Computed values

* wurtzite AlN, B-Ca pair (B_Al–Ca_Al), charge 0, Cs symmetry, atom: the defect's B, with 3 N as neighbours: r²SCAN Einstein frequency along the stiffest axis (all other atoms fixed) 949 cm-1, Einstein-oscillator wavenumber ν̃_E for one atom vibrating along its second-stiffest axis in an otherwise rigid lattice 779 cm-1, Einstein wavenumber along the softest principal axis (all other atoms fixed) 647 cm-1